Computed values

According to r2SCAN, CoAl (Pm-3m) ([111] compression with full transverse and shear relaxation) has a lateral strain normal to both the load axis and [1-10] at 0.8% axial compression of 0.1 %, a lateral strain normal to both the load axis and [1-10] at 2% axial compression of 0.4 %, a lateral strain normal to both the load axis and [1-10] at 4% axial compression of 0.7 %, a lateral strain normal to both the load axis and [1-10] at 6% axial compression of 1.1 %, a lateral strain normal to both the load axis and [1-10] at 8% axial compression of 1.4 % and a lateral strain normal to both the load axis and [1-10] at 10% axial compression of 1.8 %.